Computed values

TiSeTe, sheet / RPBE (remark: doubtful) / ionisation energy 5.30 eV
Hf2CN (No. 164) / r2SCAN meta-GGA / volume 12.0 Å³ per atom
MoVW2Se8 (No. 10) / rev-vdW-DF2 / average distance from the W site to its 6 nearest neighbors 2.551 Å
Zn3S2Se (No. 156), P3m1 ordering, 33% unlike pairs / PET-OMat-S (machine-learned potential) / volume 21.3 Å³ per atom